{"compound": "Cu2Te2S", "space_group": "C2/m", "method": "HSE06", "formation enthalpy [eV atom⁻¹]": -0.06}
{"compound": "Pb6ZnS2Se5", "space_group": "R3m", "method": "LDA", "formation enthalpy [eV atom⁻¹]": -0.34}
{"compound": "Al3NAs2", "space_group": "I-4m2", "system": "P = 12 GPa", "method": "r²SCAN", "volume strain εV [%]": -9.628}
{"compound": "CdI2-type TiTe2", "method": "LDA", "electronic density of states near the Fermi level (within about 0.4 eV) [states/eV per atom]": 0.558}
{"compound": "Al2MgO4 spinel", "system": "(111) in-plane biaxial strain of -2.4%", "experiment": "unstrained Al2MgO4 (Fd-3m): thermal conductivity 15 W/(m K) (ceramic); unstrained Al2MgO4 (spinel, Fd-3m): thermal conductivity 15.1 W/(m K) (ceramic), thermal conductivity 15 W/(m K) (single crystal, 298 K)", "method": "r²SCAN", "min. optical phonon freq. at Γ (imag. as negative) [cm^-1]": 260.1, "directionally averaged lattice thermal conductivity κL at 300 K [W/(m K)]": 44.74, "300 K lattice thermal conductivity (LTC) transverse to the c axis [W/(m K)]": 44.22, "κL along the c axis at 300 K [W/(m K)]": 45.77, "mean κ_lat of the monoisotopic crystal at T = 300 K [W/(m K)]": 45.35}
{"compound": "AsSeCl", "space_group": "P3m1", "method": "HSE06+D3", "min. optical phonon freq. at Γ (imag. as negative) [cm^-1]": 88.72}
{"compound": "InNaLi2Cl6", "space_group": "R3", "method": "LDA", "cell volume per atom [Å3/atom]": 20.5}
{"compound": "Cu9Au2Al", "space_group": "P-3m1", "method": "r2SCAN+D4", "electronic density of states near the Fermi level (within about 0.4 eV) [states/eV per atom]": 0.294, "enthalpy of mixing ΔH_mix from the Pm-3m end members AuCu3 and AlCu3 [meV per atom]": 20.53}